According to hybrid DFT (HSE06), CuSi [#71] (at 2.5 GPa) has a theoretical energy band gap of 0.00 eV.